First-principles data

- Y- and W-codoped o-HfO2 (Pca2₁), Y at 6.25% and W at 3.12% of the cation sublattice, no applied stress, Hf29Y2WO64 quasirandom supercell (one configuration), homogeneous reversal via polar-spacer layer interchange: r2SCAN (remark: the same calculation in r2SCAN+rVV10 missed its lab check; another path to the same state is lower; real films switch at far lower fields) intrinsic coercive field from the path's steepest slope (forward) 16.3 MV/cm, intrinsic coercive field from the path's steepest slope (backward) 14.5 MV/cm
- layer of atomic F on the (111) facet of Pt, 4.2 at./nm² of F: RPBE on rescaled rev-vdW-DF2 geometries (remark: the same calculation in rev-vdW-DF2 missed its lab check on pure metals) mean adsorption energy per F atom (F taken from gaseous HF minus ½ H2, negative if exothermic) 0.95 eV
- a free-standing (0001) film of 6 cation layers cut from wurtzite (P63mc) ZnO, 2×2 cell, with 1 × (Cl⁻ added on the positive face and H⁺ added on the negative face) per 36 Å² cell: LDA on r2SCAN+rVV10 geometries (remark: not checked against measurements; unsure, as the film's gap is nearly or fully closed in r2SCAN+rVV10; includes the effect of the field from its faces' net charge) excess energy per surface area (mean of both faces, relative to the crystal and free HCl at 0 K) 0.739 J/m², energy relative to the bulk wurtzite (P63mc) phase and free HCl at 0 K 139.0 meV per cation
- wurtzite ZnO:Ga with 8.33% cation-site substitution and 4.17% of cation sites vacant for charge compensation, unstressed, one Zn42Ga4O48 SQS, uniform polarity inversion across the flat-layer hexagonal state: PBEsol spontaneous polarization (half the charge switched along c) 84.5 μC/cm²
- monoclinic ZrO2, (Si_Zr + Si_Zr) complex, charge +1, spin 1/2, about C1 symmetry, nucleus: Zr with 7 O at 2.05 to 2.26 Å, 2.21 Å from the atom with the most spin: PBEsol on HSE06 geometries (remark: the isotropic part is numerically unsure by about 3 MHz; the isotropic part lacks core polarization) isotropic ⁹¹Zr hyperfine coupling a 8.96 MHz
- amorphous Ga-Zn-O with Ga:Zn = 1:1, Zn atom (bonded to 4 O; 3.74 Å from the defect) at an O vacancy with one H 4.0 Å away (charge -1; as H on metal; the missing O was bonded to 2 Ga and 2 Zn; the metals nearest to the vacant site are Ga at 1.3 Å, Zn at 1.8 Å, Zn at 2.1 Å, Zn at 3.2 Å and Zn at 3.4 Å): r2SCAN (remark: such values missed their lab check; a learned potential made the glass; metals trap two of the electrons) quadrupole coupling C_Q of ⁶⁷Zn 16.0 MHz, field-gradient asymmetry η 0.69
- HfZrO4 (Pc), Ga on Hf's site next to Ti on Hf's site, polar orthorhombic phase, Hf and Zr in alternate (001) planes, charge -1: r2SCAN (remark: such values missed their lab check) initial-state O 1s binding-energy shift from the perfect crystal (one atom 3.9 Å from the defect's centre, the higher in value of 2 sorts there) -0.08 eV, initial-state O 1s binding-energy shift from the perfect crystal (one atom 4.2 Å from the defect's centre) -0.59 eV, initial-state O 1s binding-energy shift from the perfect crystal (one atom 6.4 Å from the defect's centre) -0.23 eV
- amorphous Ga-Zn-O with Ga:Zn = 5:1, O atom (bonded to 3 Ga; 3.52 Å from the defect) at an O vacancy holding one H (charge -1; as H on metal; the missing O was bonded to 2 Ga and 2 Zn; nearest metals Zn at 1.6 Å, Ga at 1.8 Å, Ga at 2.1 Å, Zn at 2.2 Å and Ga at 3.2 Å): r2SCAN (remark: not checked against measurements; a learned potential made the glass; metals trap two of the electrons; without the cell's charged background, about 0.2 eV higher per unit of positive charge; with the core hole its sign may differ) initial-state O 1s binding-energy shift (relative to its element's mean in the defect-free film) -0.04 eV, initial-state O 1s binding-energy shift (relative to the same atom without the defect) 0.16 eV
- (101) face of alpha-cristobalite SiO2 carrying 4.9 hydroxyls per square nanometre as single silanols, Al atom (bonded to 3 I, and to O of the surface) of intact adsorbed AlI3, surface coverage 0.61 nm⁻²: r2SCAN+rVV10 shortest bond length Al-I 2.50 Å, longest bond length Al-I 2.54 Å, bond length Al-O (to the surface) 1.86 Å, height above the adsorbate-free surface's top heavy atom 1.7 Å
- Ni atom dissolved interstitially in amorphous SiBCN with 8% H content, charge +2, Fermi level at the gap centre, ⟨lowest-energy site⟩ averaged over the simulation cells: r2SCAN+rVV10 on r2SCAN geometries (remark: not checked against measurements; the glass is a bond-switching model; the guest binds to a flaw of the glass in some cells; an electronic state is unsure; the glass settled further in some cells) solution energy (against bulk Ni) 1.05 eV, solution energy (against a free Ni atom) -3.79 eV
- hydroxylated (111) surface of bixbyite-type In2O3 with a bridging OH coverage of 3.4 nm⁻², C atom (in C4H12NSi; bonded to 3 H and C; one of 2 alike) of the adsorbed product of the step O-H* + SiH2(NEt2)2 → O-SiH2(NEt2)* + HNEt2, surface coverage 0.56 nm⁻²: r2SCAN ΔSCF on r2SCAN+rVV10 geometries (remark: not checked against measurements; the product may have lower forms) core-level C 1s binding-energy shift (relative to C bonded to 3 H and C in gaseous SiH2(NEt2)2) -1.13 eV, initial-state part of the C 1s shift (relative to C bonded to 3 H and C in gaseous SiH2(NEt2)2) -0.18 eV, final-state (screening) part of the C 1s shift (relative to C bonded to 3 H and C in gaseous SiH2(NEt2)2) -0.95 eV
- cubic MgZn7Se8 (F-43m), Sc_Mg defect, ordered compound, μi set to the pure elements: rev-vdW-DF2 with HSE06 band edges (remark: not checked against measurements) formation energy with Fermi level in mid gap -0.51 eV, most stable charge with Fermi level in mid gap 1 e
- O vacancy close to an interface in the HfO2:Al/SiO2/Si(001) stack, 0.5 Å into the amorphous SiO2 from interface 2, the first interface of SiO2 with HfO2: HSE06 (remark: one site in one model; one charge is only metastable; includes a wider rearrangement of the stack; this method missed its lab check) transition level above valence band of Si (+2/0) -0.35 eV, transition level above valence band of Si (+1/0) -1.44 eV
- amorphous oxide with a metal composition of In:Ga:Zn = 2:3:1, O atom (bonded to 2 In, 1 Ga and 1 Zn at 1.85 to 2.24 Å), pristine, quenched model 3: LAK on r2SCAN geometries (remark: such values missed their lab check; a learned potential made the glass) quadrupole coupling C_Q of ¹⁷O -2.56 MHz
- amorphous In-Zn oxide (In:Zn = 2:1), In atom (bonded to 5 O; 2.97 Å from the defect) at an O vacancy holding one H (charge +1; as H on metal; the missing O was bonded to 2 In and 2 Zn; nearest metals Zn at 1.8 Å, Zn at 2.0 Å, In at 2.1 Å, In at 3.0 Å and In at 3.7 Å): r2SCAN (remark: not checked against measurements; a learned potential made the glass; includes a lasting rearrangement of the glass; without the cell's charged background, about 0.2 eV higher per unit of positive charge; with the core hole its sign may differ) initial-state In 1s binding-energy shift (relative to its element's mean in the defect-free film) 0.44 eV, initial-state In 1s binding-energy shift (relative to the same atom without the defect) 0.37 eV
- SiHCl3 adsorbate on the Si termination of TiSi2(111) (C54 structure) with an existing iodine adlayer of 5.9 atoms nm⁻², periodic surface cell of 1.36 square nanometres: RPBE//rev-vdW-DF2 (remark: the same calculation in rev-vdW-DF2 missed its lab check on clean surfaces; the layer has a lower arrangement that the search missed) adsorption energy (negative if bound) 0.41 eV
- gaseous Ti(SiH3)(NMe2)3, name: tris(dimethylamido)(silyl)titanium: binary-encounter-Bethe (BEB) theory on Hartree-Fock orbitals with an ωB97M-V threshold (remark: not checked against measurements) total electron-impact ionization cross section at 70 eV 30.8 Å², total electron-impact ionization cross section at 100 eV 29.9 Å², total electron-impact ionization cross section at 200 eV 23.7 Å², total electron-impact ionization cross section at 500 eV 13.9 Å², total electron-impact ionization cross section at 1000 eV 8.42 Å²
- elementary step RhO(CH2CHCH2)* + * → RhO* + CH2CHCH2* on Rh(100): optB88-vdW//rev-vdW-DF2 (remark: the same calculation in rev-vdW-DF2 missed its lab check) activation barrier from the adsorbed reactant 0.29 eV
- single Co adatom on Co(0001) with a 3:1 Co:Sb mixed surface layer: RPBE (remark: not checked against measurements; the adatom is metastable, as it's lower once it enters or rearranges the surface; the added element's arrangement is assumed) hopping diffusion barrier in the easiest direction 0.454 eV, barrier for exchange with a surface atom 0.639 eV
- Si3N4 film on the Si(001) substrate, Si atom (bonded to 1 N at 1.63 Å, 1 H at 1.83 Å and 2 Si at 2.41 to 2.48 Å; bonded to the added H; 0.6 Å into the Si from the interface) at interstitial H (charge +1; 2.2 Å into the Si from the interface) in a stack: PBEsol ΔSCF on HSE06 geometries (remark: atoms' shifts narrowly missed their lab check; one small model of the interface; the frozen core made Si's shifts 12% too large in test molecules) core-level Si 2p binding-energy shift (relative to the mean line inside the Si without the defect) 1.16 eV, initial-state part of the Si 2p shift (relative to the mean line inside the Si without the defect) 0.88 eV, final-state (screening) part of the Si 2p shift (relative to the mean line inside the Si without the defect) 0.28 eV
- tetragonal Ti2CN (I41/amd), interstitial Sn diffusion, ordered alloy: r2SCAN (remark: not checked against measurements) migration barrier (within the (001) plane) 2.61 eV, migration barrier (in all three dimensions) 2.82 eV, solution energy at the highest saddle (against bulk Sn) 15.39 eV
- non-crystalline Hf2Si2O5N2, one H2O molecule, at one cell's bottleneck, in a ring of 3 Hf, 2 Si, 1 N and 4 O atoms, centred 1.84 Å from the nearest atom of the undisturbed glass, closest contact H to O 1.45 Å: PBE0-D3(BJ) on r2SCAN+rVV10 geometries (remark: not checked against measurements; a learned potential made the glass; for the intact gas, which may also react with the glass) barrier to permeation (highest point of the easiest path through the glass, relative to the free gas) 1.50 eV, barrier to diffusion (highest point of the easiest path through the glass, relative to the lowest site) 2.75 eV
- MgZnO2 (Pmc21) with Cl on 3.12% of the O sites (1.3×10²¹ cm⁻³), ordered alloy, periodic array of neutral dopants, site beside 2 Mg and 2 Zn, at the undoped r2SCAN lattice, site symmetry m, no spin-orbit coupling: r2SCAN (remark: the same calculation in HSE06 missed its lab check; another form is close in energy, and other methods may prefer it) optical effective mass along a (undoped host with as many electrons in rigid bands) 0.496 m_e, optical effective mass along b (undoped host with as many electrons in rigid bands) 0.516 m_e, optical effective mass along c (undoped host with as many electrons in rigid bands) 0.505 m_e
- cubic Y2O3, (N_O + Ge_Y) complex, charge +3, spin 1/2, on the Y site with 6 O at a mean 2.28 Å, about C1 symmetry, nucleus: O with 1 Ge at 1.93 Å and 3 Y at 2.35 to 2.40 Å, 2.93 Å from the atom with the most spin: DD-PBE0 on HSE06 geometries isotropic ¹⁷O hyperfine coupling a -3.91 MHz, axial ¹⁷O hyperfine coupling b (A∥ = a + 2b) -2.24 MHz, quadrupole coupling eQVzz/h of ¹⁷O -4.77 MHz, net spin on the atom (in its Voronoi cell) 0.012 electrons